Computed values

The (100) surface of NaCa3Bi2H in Immm (6.9 Å film) was studied in HISS+SOC, where its work function equals 3.39 eV.
The (11-20) surface plane of trigonal yttrium copper phosphide (YCu3P2) in P-3m1 (5.9 Å thick film) was studied in r2SCAN+rVV10, where its work function equals 4.28 eV.
The (11-20) surface of YPtP in P-6m2 (12.2 Å film) was studied in v2-sregTM, where its work function equals 4.09 eV.
The (010) surface plane of monoclinic yttrium hafnium nitride (YHf5N6) in C2/m (4.8 Å thick film) was studied in DFT (r2SCAN), where its work function equals 3.64 eV.
The (11-20) surface plane of hexagonal barium gold oxide (BaAuO2) in P6_3/mmc (8.4 Å thick film) was studied in WC, where its work function equals 4.39 eV.
Within hybrid DFT (HSE06), the (101) surface of Fe5Si in P4/mmm (10.6 Å film) is found to have a work function of 3.69 eV.
A 2D form of monoclinic titanium nickel tin sulfide (TiNiSnS3) in P2_1/m (N = 2 layers) was studied in vdW-DF2, where its work function equals 4.21 eV.
The (100) surface plane of orthorhombic AuCuZn2 intermetallic in Pmmn (11.0 Å thick film) was studied in DFT (LDA), where its work function equals 5.02 eV.
The (100) surface plane of orthorhombic yttrium cobalt aluminum carbide (YCo2AlC) in Cmcm (7.6 Å thick film) was studied in DFT (PBEsol), where its work function equals 4.22 eV.
Within DFT (PBEsol), a film, in (110) orientation, of iron monosilicide (FeSi) (thickness ~14 Å, Os replacing the outermost Fe atoms) is found to have a work function of 4.85 eV.
Within WC, the (11-20) surface plane of trigonal Sr2Ca4La intermetallic in P3m1 (7.8 Å thick film) is found to have a work function of 1.30 eV.
The (11-20) surface of AgCu3Al2 in P3m1 (6.9 Å film) was studied in DFT (PBEsol), where its work function equals 4.31 eV.
The (110) surface plane of cubic MgRuNiAl intermetallic in F-43m (16.8 Å thick film) was studied in optB88-vdW, where its work function equals 4.23 eV.
The (100) surface of LaTiGe in P4/nmm (4.1 Å film) was studied in hybrid DFT (HSE06), where its work function equals 2.65 eV.
The (11-20) surface of Ni2CuAl4 in R-3m (10.1 Å film) was studied in hybrid DFT (HSE06), where its work function equals 4.69 eV.
Within hybrid DFT (HSE06), the (001) surface of AuSn3Sb in P21/c (11.9 Å film) is found to have a work function of 4.22 eV.
The (110) surface plane of monoclinic strontium antimonide (SrSb2) in P2_1/m (9.5 Å thick film) was studied in DFT (r2SCAN), where its work function equals 4.19 eV.
Within DFT (r2SCAN), the (10-10) surface of Zr3Ir2AuAl3 in P-62m (12.6 Å film) is found to have a work function of 3.97 eV.
The (010) surface of Ti4TaRu in C2/m (4.5 Å film) was studied in DFT (PBEsol), where its work function equals 4.27 eV.
The (100) surface of TiFe2Al5 in I4/mmm (3.9 Å film) was studied in DFT (PBEsol), where its work function equals 4.41 eV.
Within DFT (r2SCAN), the (11-20) surface plane of hexagonal strontium nickel copper phosphide (Sr2NiCuP2) in P-6m2 (5.9 Å thick film) is found to have a work function of 3.20 eV.
hexagonal AlTiSiN(10-10) in P6_3mc (9.8 Å thick film) was studied in DFT (r2SCAN) (remark: doubtful: a label or description may not fit the structure that was computed), where its work function equals 3.79 eV.
The (110) surface plane of tetragonal Sc5PdGa4 intermetallic in P4/mmm (4.7 Å thick film) was studied in hybrid DFT (HSE06), where its work function equals 3.81 eV.
The (11-20) surface of HfPdNiAl in P-6m2 (8.3 Å film) was studied in hybrid DFT (HSE06), where its work function equals 4.36 eV.